First-principles data

Compound & Space group & System & Theory & Remark & Result \\
\hline
water-phase oxidation of Si-H in the SiGe model cluster SiH$_2$(GeH$_3$)-H by H$_2$O$_2$ with HF & - & 3 additional explicit solvent waters, etchant standard state 1 mol/L, etchant pieces together from the start, non-lowest alternative, single-step oxidation & PBE0-D3(BJ)/SMD//B3LYP-D4 & this method missed its lab check & largest free energy barrier at 25 °C measured from the reactants or any preceding minimum 138.7 kJ/mol \\
molybdenite (MoS$_2$) & P6$_3$/mmc, #194 & N replacing S neighboring Nb replacing Mo, 2H polytype, at the measured lattice, charge 0, atom: N with 2 Mo at 2.00 Å and 1 Nb at 2.02 Å, part of the defect & r²SCAN & - & QTAIM atomic charge of N in the ground state -1.15 e \\
NH$_3$-assisted hydrolysis of the Si–O bond in Si(CH$_3$)$_2$(OH)-OSi(OH)$_3$ (a low-k organosilicate cluster model) in aqueous solution & - & plus 3 explicit H2O, etchant conc. 1 M, proceeding associatively & B3LYP-D4/C-PCM & this method missed its lab check & rise in G at 25 °C evaluated between the same two points as the ωB97M-V barrier 87.7 kJ/mol \\
amorphous SiO2 with 4.1 OH per nm² & - & band of the Si-O stretch of OH bonded to Si (mixed with the motion of the slab's own bonds; the lower in wavenumber of 2 such; 4 modes per cell) at the reacting site before the step O-H* + O-Ru(C5H5)* → (O)2Ru* + CpH (earlier: RuCp2 binds at O-H and loses Cp as CpH), 1.5 nm² cell & rev-vdW-DF2 & such values missed their lab check in r2SCAN+rVV10; one small patch, and a learned potential made the glass & harmonic freq. (intensity-weighted avg.) 899 cm^-1 \\
the aqueous cleavage of the Si-O bond of Si(NH2)(OH)2-OSiH3 (a cluster model of silicon oxynitride) by H3PO4 with H3O⁺ & - & 3 further explicit waters, etchant at 1 mol/L, its parts already together, associative path & ωB97M-V/C-PCM//B3LYP-D4 & this method missed its lab check & G$_{rel}$ of the product complex (25 °C, reference: infinitely separated reactants) 10.0 kJ/mol \\
GaAs(110) (clean surface) & - & surface Ga atom (bonded to 3 As, and to As of the adsorbate; 0.5 Å below the adsorbate-free surface's top heavy atom) beside intact adsorbed AsH3, areal coverage of 0.74 per square nanometer & r²SCAN+rVV10 & - & d$_{min}$(Ga–As) 2.43 Å; d$_{max}$(Ga–As) 2.45 Å; Ga–As(ads) bond length 2.63 Å \\
SiO2 on Si0.5Ge0.5(001) strained to Si & - & Si dangling bond (backed by two Si and one Ge, a model of the Pb1 centre) near the interface, 1.0 Å into the Si0.5Ge0.5 from interface 1, total charge 0, reaction: Si• + HCl → Si-Cl + H & r²SCAN & one path at one site in one model; not checked against measurements & energy change of the reaction (products minus reactants) 1.33 eV \\
the reaction SiBr3CH3* → SiBr2CH3* + Br* on Si-terminated hexagonal MoSi2(10-11) & - & - & optB88-vdW//rev-vdW-DF2 & the same calculation in rev-vdW-DF2 missed its lab check; the surface itself rearranges & activation energy (E$_a$) relative to the adsorbed reactant state 0.76 eV; E$_a$,app (from the gas-phase reactant) 0.08 eV \\
the reaction CH3C(CH)C(CH2)CH3* → CH3C(CH)C(CH)CH3* + H* on Al/Ru-terminated RuAl(110) & - & - & rev-vdW-DF2 & not checked against measurements & reaction energy relative to isolated adsorbed species, without coadsorbate interactions -0.23 eV \\
Si$_{0.5}$Ge$_{0.5}$(100)-(2×1) slab whose dimer atoms each carry one H & - & S atom (in F3S; bonded to 3 F, and to Ge of the surface) of reacted SF4 (split into F3S (on Ge) and F (on Si)), areal coverage of 0.82 per square nanometer & r²SCAN on r²SCAN+rVV10 geometries & one random arrangement of the alloy; other products may be lower & Q$_{Bader}$ of S (ground state) 1.47 e \\
Si$_4$O$_5$N$_2$ on (001) silicon & - & Si atom (bonded to 4 Si at 2.33 to 2.47 Å; 4.1 Å from the defect's centre; 5.2 Å into the Si from the interface) at interstitial H (charge -1; 7.4 Å into the Si from the interface) in a stack & r²SCAN ΔSCF on HSE06 geometries & atoms' shifts narrowly missed their lab check; one small model of the interface; the frozen core made Si's shifts 12% too large in test molecules & Si 2p BE shift (zero at the mean line inside defect-free Si) -0.84 eV \\
Al$_4$AsSb$_3$ & P-43m, #215 & Ag replacing Al, ordered alloy & r²SCAN+rVV10 & the spin is unsure & number of unpaired electrons per defect of charge -1 1; number of unpaired electrons per defect of charge -2 0.0 \\
near-interface oxygen interstitial in SiO$_2$/Si(001) model 3 & - & 0.1 Å inside the Si at interface 1, bonds to 2 Si in the 0 charge state and to 2 Si in the -2 charge state, Fermi level at Si VBM, against molecular O$_2$ & HISS & one site in one model; not checked against measurements & ΔE$_f$, charge state 0 -4.21 eV \\
bilayer of ZrSSe (S-Zr-Se from the bottom) on ZrSSe (Se-Zr-S from the bottom) midway between AcB CaB and AcB AbC stacking & - & stacking order: bottom → top, anions: uppercase & DFT-LDA & not checked against measurements & energy relative to AcB CaB stacking 10.07 meV per unit cell; interlayer spacing d (between the facing atomic planes) 2.940 Å \\
amorphous Ga-Zn-O with Ga:Zn = 5:1 & - & O atom (bonded to 3 Ga at 1.83 to 1.90 Å), melt-quench model no. 6, without defects & r²SCAN with semicore states & such values missed their lab check; a learned potential made the glass & C_Q(¹⁷O) 6.63 MHz \\
one In adatom on freestanding monolayer h-BN with a single V_B, in-plane lattice expanded by 4% biaxially & - & - & r²SCAN+rVV10 & not checked against measurements; leaving the opening costs more & E$_b$ for penetration through the sheet, from the landing site 0.26 eV \\
monoclinic HfO$_2$ & P2$_1$/c, #14 & F replacing O neighboring S replacing O, charge 0, spin 1/2, on the O site with 3 Hf at a mean 2.08 Å and the O site with 3 Hf at a mean 2.08 Å, about C1 symmetry, nucleus: Hf with 5 O at 2.12 to 2.20 Å, 1 F at 2.30 Å and 1 S at 2.40 Å, with the most spin & r²SCAN on HSE06 geometries & this charge is never the stable one & site spin magnetisation (Voronoi-cell integration) 0.330 electrons \\
OZn & - & interstitial Na atom, charge state +1, free-carrier scattering neglected, defect concentration 1 × 10²⁰ cm⁻³, directionally averaged & PBEsol (partly with r²SCAN force constants) + T-matrix and Boltzmann transport & the same calculation in r2SCAN missed its lab check on dopants that give free carriers; the defect's scattering is probably a little low & phonon thermal conductivity at 300 K with mean free paths limited to 20 nm by boundary scattering 8.08 W/m-K; phonon thermal conductivity at 300 K with mean free paths limited to 100 nm by boundary scattering 14.3 W/m-K; phonon thermal conductivity at 300 K with mean free paths limited to 1000 nm by boundary scattering 23.3 W/m-K \\
gas-phase dissociation VCl3(NHtBu) → VCl2(NHtBu) + Cl & - & - & PBE0-D3(BJ)//ωB97X-D3(BJ) & not checked against measurements & BDE(0 K) 3.33 eV \\
bare AlN(10-10) & - & etch step *AlBr + HBr(g) → *AlBr-Br + H (on 1 N), where Br is shared with Al (HBr splitting its H-Br bond; once the site has reacted with 1 HBr), 0.93 nm² cell & HSE06-D3(BJ)//r²SCAN+rVV10 & not checked against measurements; a barrierless path may exist; the molecule first splits at other atoms; the product isn't quite the equation's & reverse activation barrier measured from an intermediate state 2.58 eV \\
antipolar orthorhombic (Pbca) ZrO2 with Al on 12.5% of the cation sites and compensating vacancies on 3.12% of the O sites & - & clamped to the polar phase's (111) plane at -2% biaxial strain, in its own lowest orientation, one quasi-random Zr28Al4O62 cell & r²SCAN+rVV10 & - & mean Bader charge on Al atoms 2.59 e; mean Bader charge on Zr atoms 2.68 e; mean Bader charge on O atoms -1.38 e \\
H interstitial in amorphous In-Ga-Mg-O (In:Ga:Mg = 1:1:1) & - & independent structural model 6 with 154 atoms & HSE06 + transition-state theory with r²SCAN prefactors & a learned potential made the glass; the activation energy is too high, to judge by measurements on In-Ga-Zn oxides & E$_a$ of defect diffusion in charge state +1, 100–400 °C 1.23 eV; common logarithm of the pre-exponential diffusion constant D₀ in cm² s⁻¹, charge state +1, 100 to 400 °C -1.2 \\
gaseous Nb(SiMe3)Cl4⁻ & - & doublet, anion of: tetrachloro(trimethylsilyl)niobium & ωB97X-D3(BJ) & - & zero-point vibrational energy 3.172 eV \\
hydroxylated anatase TiO$_2$(001) surface (4.7 terminal OH/nm²) & - & N atom (in C10H31N5Ta; bonded to 2 C and Ta; one of 4 alike) of reacted Ta(NMe2)5 (turned into C10H31N5Ta (with H from the slab, on O)), areal coverage of 0.78 per square nanometer & r²SCAN on r²SCAN+rVV10 geometries & the real surface's full reconstruction is left out; other products may be lower & Q$_{Bader}$ of N (ground state) -1.25 e; net Bader charge of the core-ionized nitrogen atom, core-hole charge included -1.19 e; increase in the adsorbate's Bader electron population with the core hole (an overestimate of the charge transfer) 0.13; initial-state N 1s CLS range over like atoms (max − min) 0.32 eV \\